Calculated properties

short-circuited thin-film capacitor of (001)-oriented P4mm PbZr₀.₅Ti₀.₅O₃ contacted by the SrO planes of two SrVO₃(001) electrodes, 17 cation planes thick, ending in (Zr,Ti)O2, ordered alloy, cubic perovskite SrVO3 strained to fit the film, abrupt single-domain model, at the interface that the polarization points toward; r2SCAN+rVV10 (remark: not checked against measurements); 2D density of Ti(film)···O(electrode) close contacts 3.1 per nm²; minimum distance between Ti in the film and O in the electrode 1.80 Å; average contact length d_avg from titanium in the film to oxygen in the electrode 1.80 Å; 2D density of Zr(film)···O(electrode) close contacts 3.1 per nm²; minimum distance between Zr in the film and O in the electrode 1.97 Å; average contact length d_avg from zirconium in the film to oxygen in the electrode 1.97 Å